First-principles data

According to a calculation of the electrons' pair interaction (RPA screening on LDA's bands, with Morel-Anderson retardation), Sc₂HfTi₆ (P6/mmm) has a μ* (ħω_ph = 25 meV) of 0.11.
At the Boltzmann equation in r2SCAN, with Be's mass set to 28.1 level, Be₃SiAs₂Te₂ (P4̄m2) (temperature: 300, mass of: Be, mass: 28.1) shows a Tr(κph)/3 at T = 300 K from the phonon Boltzmann equation at the r2SCAN level, with one atomic species assigned a different mass of 45.01 W/(m·K), a largest principal value of the r2SCAN BTE lattice thermal conductivity tensor at 300 K with the mass of one element artificially altered of 51.21 W/(m·K), a minimum over directions of the lattice thermal conductivity κl at 300 K from r2SCAN Boltzmann transport with mass substitution on one element of 32.60 W/(m·K), a lattice thermal conductivity anisotropy κ_max/κ_min at 300 K with one element's mass changed (BTE, r2SCAN) of 1.57, a κ_lat (avg., isotopically pure, 300 K, r2SCAN-BTE, mass of one element modified) of 49.28 W/(m·K) and a mean fractional linewidth ⟨Γ/ω⟩ at T = 300 K from the phonon BTE (r2SCAN, one element assigned a different mass) of 0.32 %.
At the r2SCANh level, β-zinc molybdenum oxide shows a ΔEf of -1.97 eV atom⁻¹. Experimentally, ZnMoO4 (P-1) has a formation enthalpy of -1139.7 kJ/mol.
At the GGA-PBEsol level, Mg3GaN (Pm-3m) shows a net spin moment of 0.00 μB/atom.
According to HSE, mercury thioindate (HgIn₂S₄) (Fd3̄m) has a calculated band gap of 1.49 eV. As measured, it has a band gap of 2.0 eV (spinel, 300 K, direct, optical).
At the r²SCAN level, the (0001) surface of InGaTe2 (R3m) shows an E_surf of 0.03 J m-2.
At the Boltzmann equation in r2SCAN+U level, CuPd₃O₄ (Pnnm) (temperature: 300) (remark: without scattering by spins) shows a mean phonon thermal conductivity κph at 300 K calculated using r2SCAN with a Hubbard U correction of 54.5 W/(m·K), a κ_lat along the lowest-conductivity axis (T = 300 K, BTE, r²SCAN+U) of 52.32 W/(m·K) and a ratio of maximum to minimum directional lattice thermal conductivity at 300 K from the Boltzmann transport equation with r2SCAN+U of 1.08.
According to r2SCAN+rVV10, Mg₂BeTeSe₂ (P3m1) has a ρ of 3.81 g/cm³, a decomposition energy (negative if stable) of 45 meV/atom and an E_coh of 3.67 eV atom⁻¹.
At the HSE06+D3 level, LuIrSe₂S (Pnma) shows a net spin moment of 0.00 μB/atom.
At the HSE level, Cs₄GeTe₄ (P4̄3n) shows a calculated smallest direct gap of 2.38 eV.
According to GGA-PBEsol, LuNi2Cu2Be (Cmmm) has an atomic volume of 12.7 Å³/atom.
At the r²SCAN level, KBa₃POTe (I4mm) shows a rigidity modulus of 15 GPa and an elastic modulus (E) of 39 GPa.